Computed values

C9H6O3W [P21/m] / r2SCAN+rVV10 / cohesive energy with spin-orbit coupling: 5.50 eV/atom
Cs2TlSbO4 [I-4] / r2SCAN+rVV10 / electron mass (in the ab plane): 1.5 m_e / electron mass (along c): 0.66 m_e
Ca4RhPt [C2/c] / DFT-r2SCAN / colour CIELAB (L*): 77 / colour CIELAB (a*): 0.00 / colour CIELAB (b*): 9 / colour CIELAB (C*): 9
La3Ni2IrZn3 [P-62m] / DFT-r2SCAN / volume: 20.2 Å³ per atom